Gd2Sb [I4/mmm, #139] by GGA-PBE => density ρ 8.27 g/cm^3, decomposition energy ΔE_d (compound minus competing phases) 9 meV atom⁻¹, cohesive energy 4.20 eV atom⁻¹, density of states at the Fermi level 1.36 per eV per atom
CoNb4P [P4/mcc, #124] by GGA-PBE => density ρ 8.12 g/cm^3, decomposition energy ΔE_d (compound minus competing phases) 55 meV atom⁻¹, cohesive energy 6.54 eV atom⁻¹, density of states at the Fermi level 0.90 per eV per atom; vs observed: density = 8.2 g/cm³ (Nb4CoSi type, X-ray density, X-ray diffraction)
Ni4SrO5 [R-3m, #166] by r²SCAN => density ρ 6.52 g/cm^3, decomposition energy ΔE_d (compound minus competing phases) 144 meV atom⁻¹, cohesive energy 4.85 eV atom⁻¹
Li2Pb2CuB4O10 [C2/c] by r²SCAN => density ρ 5.03 g/cm^3, decomposition energy ΔE_d (compound minus competing phases) 7 meV atom⁻¹, cohesive energy 5.59 eV atom⁻¹
Y2O3 [R-3c, #167] by r²SCAN => density ρ 5.15 g/cm^3, cohesive energy 7.17 eV atom⁻¹; vs observed: Y2O3 (Ia-3): density = 5061 kg/m³ (single crystal, 300 K), cohesive energy = 7.257 eV per atom (heats of formation)
TiLaO2N [I2_12_12_1, #24] by r²SCAN => density ρ 6.29 g/cm^3, decomposition energy ΔE_d (compound minus competing phases) -17 meV atom⁻¹, cohesive energy 6.81 eV atom⁻¹
Na6AuTe2F [Fm-3m] by GGA-PBE => density ρ 3.94 g/cm^3, decomposition energy ΔE_d (compound minus competing phases) 144 meV atom⁻¹, cohesive energy 2.58 eV atom⁻¹
La2CaSb2 [P4/mbm, #127] by r²SCAN => density ρ 5.71 g/cm^3, cohesive energy 4.28 eV atom⁻¹, density of states at the Fermi level 0.305 per eV per atom
ThBa2S6 [I4_1/amd, #141] by r2SCAN+rVV10 => density ρ 4.91 g/cm^3, decomposition energy ΔE_d (compound minus competing phases) 19 meV atom⁻¹, cohesive energy 5.19 eV atom⁻¹
CoZrCaSi [P4/nmm, #129] by r²SCAN => density ρ 4.12 g/cm^3, decomposition energy ΔE_d (compound minus competing phases) 63 meV atom⁻¹, cohesive energy 4.84 eV atom⁻¹, density of states at the Fermi level 0.52 per eV per atom
dittmarite-type KMgPO4·H2O by r2SCAN+rVV10 => density ρ 2.74 g/cm^3, decomposition energy ΔE_d (compound minus competing phases) -20 meV atom⁻¹, cohesive energy 4.79 eV atom⁻¹
Bi2Ca4O [I4/mmm, #139] by r2SCAN+rVV10 => density ρ 5.40 g/cm^3, decomposition energy ΔE_d (compound minus competing phases) -65 meV atom⁻¹, cohesive energy 4.16 eV atom⁻¹
A15 PtTi3 by GGA-PBE => density ρ 8.76 g/cm^3, decomposition energy ΔE_d (compound minus competing phases) -121 meV atom⁻¹, cohesive energy 6.00 eV atom⁻¹, density of states at the Fermi level 1.30 per eV per atom
RbInSn2Br6 [Pmc21] by r2SCAN+rVV10 => density ρ 4.40 g/cm^3, decomposition energy ΔE_d (compound minus competing phases) 40 meV atom⁻¹, cohesive energy 2.97 eV atom⁻¹
Co2(SO4)(OH)4·H2O [C2/c] by r2SCAN+rVV10 => density ρ 2.99 g/cm^3, decomposition energy ΔE_d (compound minus competing phases) 28 meV atom⁻¹, cohesive energy 4.15 eV atom⁻¹
NiTlCl3 [P6_3/mmc, #194] by GGA-PBE => density ρ 4.91 g/cm^3, decomposition energy ΔE_d (compound minus competing phases) 4 meV atom⁻¹, cohesive energy 3.03 eV atom⁻¹
BiSeI [Pnma] by r2SCAN+rVV10 => density ρ 6.95 g/cm^3, decomposition energy ΔE_d (compound minus competing phases) -20 meV atom⁻¹, cohesive energy 2.73 eV atom⁻¹; vs observed: density = 7.16 g/cm³ (298 K, X-ray)
KNiAsO4 [R-3] by GGA-PBE => density ρ 3.69 g/cm^3, decomposition energy ΔE_d (compound minus competing phases) 27 meV atom⁻¹, cohesive energy 4.32 eV atom⁻¹
SOBr2 [Pca2_1, #29] by r2SCAN+D4 => density ρ 3.16 g/cm^3, decomposition energy ΔE_d (compound minus competing phases) 13 meV atom⁻¹
EuMg2Bi2 [P-3m1] by GGA-PBE => density ρ 6.47 g/cm^3, decomposition energy ΔE_d (compound minus competing phases) -106 meV atom⁻¹, cohesive energy 2.57 eV atom⁻¹, density of states at the Fermi level 0.08 per eV per atom
PdMn2 [I4/mmm, #139] by GGA-PBE => density ρ 8.41 g/cm^3, decomposition energy ΔE_d (compound minus competing phases) 129 meV atom⁻¹, cohesive energy 3.91 eV atom⁻¹, density of states at the Fermi level 0.93 per eV per atom
CdO2H2 [Pna2_1, #33] by r2SCAN+D3 => density ρ 4.91 g/cm^3, decomposition energy ΔE_d (compound minus competing phases) 25 meV atom⁻¹; vs observed: CdO2H2 (hexagonal, P-3m1): density = 4.79 g/cm³
CuLi7F9 [C2, #5] by r²SCAN => density ρ 3.15 g/cm^3, decomposition energy ΔE_d (compound minus competing phases) 23 meV atom⁻¹, cohesive energy 4.26 eV atom⁻¹
Ni2Na2F9 [R3, #146] by r2SCAN+U => density ρ 3.61 g/cm^3, decomposition energy ΔE_d (compound minus competing phases) 102 meV atom⁻¹
ErTh3As4 [Pm-3m] by r²SCAN => density ρ 9.12 g/cm^3, decomposition energy ΔE_d (compound minus competing phases) 16 meV atom⁻¹, density of states at the Fermi level 0.45 per eV per atom
Cd2Ni6Y11 [Cm, #8] by r²SCAN => density ρ 5.77 g/cm^3, decomposition energy ΔE_d (compound minus competing phases) 60 meV atom⁻¹, cohesive energy 4.24 eV atom⁻¹, density of states at the Fermi level 0.92 per eV per atom
Rh3RuFe4 [P4/mmm, #123] by r²SCAN => density ρ 9.77 g/cm^3, cohesive energy 5.34 eV atom⁻¹, density of states at the Fermi level 0.39 per eV per atom
VCuK2S4 [Fddd, #70] by r2SCAN+rVV10 => density ρ 2.78 g/cm^3, decomposition energy ΔE_d (compound minus competing phases) -21 meV atom⁻¹, cohesive energy 4.10 eV atom⁻¹
Al4Au2Y3 [P-62m, #189] by r²SCAN => density ρ 6.74 g/cm^3, decomposition energy ΔE_d (compound minus competing phases) 73 meV atom⁻¹, cohesive energy 4.44 eV atom⁻¹, density of states at the Fermi level 0.43 per eV per atom
LiNaGeO3 [Cm, #8] by r²SCAN => density ρ 3.33 g/cm^3, cohesive energy 4.50 eV atom⁻¹
IrFeBaNaO6 [R3, #146] by r2SCAN+U => density ρ 6.84 g/cm^3, decomposition energy ΔE_d (compound minus competing phases) 41 meV atom⁻¹
Al5Cs2F17 [Cmmm, #65] by r2SCAN+rVV10 => density ρ 3.72 g/cm^3, cohesive energy 5.26 eV atom⁻¹